Simulation summary

Calculations on a (211)-oriented surface of YCo4Si2 (space group #136) with r2SCAN yield a surface energy σ of 1.8 J/m².